1. YAuO2 (#194), Al on the Y site, 1 out of 8: HSE06@PBE calculated largest energy gap near the Fermi level 2.719 eV, calculated HOMO-LUMO energy gap ΔEHL 2.719 eV
2. Mn3Sn, film, in (10-10) orientation,, thickness t ≈ 9 Å: HSEsol (remark: doubtful: the result may owe much to the strain of another method's geometry) work function 4.51 eV
3. Sr2YS3 (P-3m1): SOGGA DOS within ~0.4 eV of EF 0.258 states/eV per atom
4. Mg3PtPd2 (P4/mmm): DFT-r2SCAN a 3.018 angstrom, length of lattice vector c 10.26 angstrom
5. TiVS3 (#11): DFT-r2SCAN a 6.025 angstrom, b 3.323 angstrom, length of lattice vector c 8.566 angstrom, density 3.900 g cm⁻³, mean nearest-neighbour distance 2.356 angstrom, β (conventional cell) 104.5 deg
6. TiTa2Nb3C3 (R3): DFT-HSE06 DOS within ~0.4 eV of EF 0.387 states/eV per atom
7. (1 0 1) BaAlGeF surface (#129), d_slab = 15.5 Å: DFT-PBEsol surface energy per unit area 0.70 J/m^2
8. SrGeN2 (P21/c), neutral Li interstitial, 32-atom cell: mBJ cell spin magnetic moment 1 μ_B, maximum local spin moment 0.248 μ_B
9. LaTa4O12 (#229), neutral O vacancy defect, 34-site supercell, all Δμ = 0 relative to the elemental phases: DFT-HSE06 (remark: doubtful: it includes the strain energy of another functional's geometry) ΔEf -1.15 eV
10. ZrNi2Ge3 (#139): DFT (LDA) (remark: doubtful: it includes the strain energy of another functional's geometry) E_form -0.50 eV/atom
11. Ge2STe (#26), two-dimensional (2D) nanosheet, N = 4 layers: SG4 calculated electronic band gap 0.39 eV
12. Pd9ZnBi2 (P4/mmm), neutral Pd-on-Bi antisite, 24-atom cell, from the pure elements: DFT (LDA) (remark: doubtful: it includes the strain energy of another functional's geometry) ΔEf 1.88 eV
13. Y10Ga3As3 (#189), neutral Ga-on-Y antisite defect (8-fold site), 32-atom simulation cell: DFT-HSE06 DOS within ~0.4 eV of EF 0.431 states/eV per atom
14. KH3Cu2S2O10 (C2/m): DFT-HSE06 (remark: doubtful) calculated largest energy gap near the Fermi level 3.811 eV
15. (1 0 0) Cd5Se4Te surface (#82), d_slab = 4.9 Å: PET-OMat-S (machine-learned potential) surface energy per unit area 0.39 J/m^2
16. Ge (#96), substitutional Te (site 2 of 2), 2.08% Te doping: DFT-PBEsol calculated HOMO-LUMO energy gap ΔEHL 0.000 eV
17. GaBN2 (#38): r²SCAN+rVV10 (remark: doubtful) hole conductivity effective mass (directional harmonic mean) 1.762 mₑ
18. Zr4Co (Ibam), (110) surface, 10.9 Å film: EAM (force field) surface energy per unit area 1.53 J/m^2
19. HfSTe (#164), I on the Te site, 1 out of 8: DFT-r2SCAN (remark: doubtful: it includes the strain energy of another functional's geometry) ΔE_sub -0.09 eV
20. SrMg2SnSi (I4mm): DFT-PBEsol (remark: without LO-TO splitting) top zone-centre optical mode 310 cm^-1
21. (0 1 0) Ag2PdF4 surface (#14), d_slab = 4.4 Å: HSE06+BSE ground-state direct-exciton binding energy 2.806 eV, first bright exciton energy EX 1.578 eV
22. MgSc2MnO6 (#148), Ca on the Mg site, 1 out of 4: DFT-r2SCAN cell spin magnetic moment 12 μ_B, maximum local spin moment 2.647 μ_B
23. CuAsSe (#62), Si on the As site, 1 out of 8: optPBE-vdW DOS within ~0.4 eV of EF 0.216 states/eV per atom
24. B2 DyAl: DFT-r2SCAN volume 23.4 Å³ per atom